Calculated properties

Q: What does GGA-PBEsol give for the (112̄0) Zr₄CuC₂N surface (space group R3̄m) (6.6 Å thick layer)?
A: The N(E) within ~0.2 eV of EF is 0.503 states/eV per atom.

In the lab, Fe2O3 (R-3c) shows an ordered moment of 4.9 μB (α, for Fe).
Task: estimate the AM05 result for alpha-Fe2O3 (space group R-3c).
Answer: N(E) within ~0.2 eV of EF 1.273 states/eV per atom, DOS spin polarization near EF -17.59 % and maximum local spin moment 3.255 μB

Task: estimate the GGA-PBEsol result for HfNb₂Mo₈ (space group C2/m) (remark: without LO-TO splitting).
Answer: highest phonon wavenumber at q = 0 (without LO–TO splitting) 265 cm⁻¹

Q: What does GGA-PBEsol give for AgCuAu2Sn2 (space group Cmme)?
A: The θD^el is 199.0 K.

Task: estimate the r²SCAN result for the point defect H_O in corundum-type V₂O₃ (space group R3̄c) (8.33% H doping).
Answer: unit-cell parameter a 5.003 Å, c lattice constant 13.93 Å, mean distance between the dopant and its 4 nearest neighbours 2.052 Å and lattice volume change on a per-atom basis 0.370 %

Task: estimate the HSE result for Te substituting for Se in Zn4S3Se (space group P63mc) (1 in 6).
Answer: calculated largest spacing between adjacent energy levels near the Fermi level 2.256 eV and calculated electronic gap between occupied and empty levels 2.256 eV

Task: estimate the WC result for the (110) TaCoCuAl surface (space group F4̄3m) (10.5 Å thick layer).
Answer: electron work function 4.57 eV

Task: estimate the r²SCAN result for La₂CoAuC (space group P4/mmm).
Answer: volume per atom 20.9 Å³ per atom

Q: What does r2SCAN+rVV10 give for NaAg3ZrSe3S (space group R3m)?
A: The volume per atom is 26.5 Å³ per atom.

Task: estimate the SevenNet-l3i5 (machine-learned potential) result for SrCa₂Ni₉ (space group R3̄m).
Answer: elastic stiffness coefficient c44 48.14 GPa, Γ-point frequency of the computational cell's topmost phonon branch 262.8 cm⁻¹, ΔE_mix vs. R3̄m CaNi₃ and R3̄m SrNi₃ -9.281 meV atom⁻¹, Hill-averaged Poisson ratio 0.307, longitudinal sound velocity vl (polycrystalline) 5.003 km s⁻¹ and aggregate shear-wave velocity VS 2.639 km s⁻¹

Q: What does HSE give for Cd₂HgTe₃ (space group Cmc2₁)?
A: The formation energy from the elements is -0.48 eV/atom.

Q: What does HSE give for the point defect As_Te (site 4 of 5) in Hg₅ZnSeTe₅ (space group P1) (1-in-15 replacement) (remark: doubtful: it includes the strain energy of another functional's geometry)?
A: The energy of substitution is 1.25 eV.

Q: What does HSE give for Pd2Al (space group Pnma) (remark: doubtful: it includes the strain energy of another functional's geometry)?
A: The formation energy from the elements is -1.01 eV/atom.

Task: estimate the HSE result for a neutral Rh vacancy (5-fold site) in La2Rh3ZnP4 (space group P-4m2) (30-atom cell, from the pure elements) (remark: doubtful: it includes the strain energy of another functional's geometry).
Answer: formation enthalpy 2.66 eV

Task: estimate the HISS result for Zn₂WMoN₄ (space group P6̄m2).
Answer: calculated minimum direct energy gap 2.539 eV

Task: estimate the HSE result for the (100) Mg₃WRh₄ surface (space group I4/mmm) (10.9 Å thick layer).
Answer: N(E) within ~0.2 eV of EF 0.306 states/eV per atom